Simulation summary

| compound | symmetry | theory | formation energy [eV/atom] |
|---|---|---|---|
| Ga2AlNAs2 | Pm | DFT (PBE) | -0.3 |
| Ba2S3 | I4_1md | r2SCAN meta-GGA | -1.9 |